| formula | space group | method | result |
|---|---|---|---|
| ThBeSi | P63/mmc | r²SCAN | V/N 19 Å3/atom |
| Nb$_2$TiZr | No. 216 | r²SCAN | V/N 19 Å3/atom |
| Sn$_4$Ti$_3$Ge$_2$F$_{24}$ | No. 5 | a switching path | theoretical polarization switching field 9.9 MV/cm |
| Sn$_2$InBr$_5$ | No. 14 | r2SCAN+rVV10 | mass density 5.02 g/cm3; cohesion energy 2.93 eV per atom |
| Pt$_3$ZnO$_6$ | No. 65 | r²SCAN | ΔE$_f$ -0.9 eV per atom |
| InAg$_3$ | No. 194 | phonons alone in r2SCAN, at 300 K | mean free path of conduction electrons at 300 K with the r2SCAN meta-GGA 15.7 nm |
| SnK$_2$GeSb$_2$ | No. 160 | r2SCAN+rVV10 | effective hole mass m$_h$* along the direction of largest mass 1.17 mₑ; splitting between the top two valence bands at the VBM 0.32 eV; minimum energy separation to the next conduction band for states near the CBM 1.18 eV; closest approach in energy of the top valence band to the next lower band around the VBM 0.14 eV; averaged effective mass of the heavier carrier type (electron or hole) 0.36 mₑ; contrast between electron and hole directions 34.1 |
| Li4BeP2 | P-4m2 | HSE | ΔE$_f$ -0.6 eV per atom |